| crystal | space group | functional | magnetic moment [μB per atom] |
|---|---|---|---|
| BaAg5In | I-4m2 | r2SCAN | 0.00 |
| Hg2AuAlSe4 | I-42m | r2SCAN+rVV10 | 0.00 |
| NiGe2 | Fm-3m | r2SCAN | 0.00 |
| Cu2CdS2 | P-3m1, No. 164 | r2SCAN+rVV10 | 0.00 |
| defect chalcopyrite HgIn2Te4 | - | r2SCAN | 0.00 |
| Y7TaPd40Sn8 | I4/mmm, No. 139 | PBEsol | 0.00 |
| Ca2Ta8O11 | I4/mmm | r2SCAN | 0.00 |
| PdAsS | P213, No. 198 | r2SCAN | 0.00 |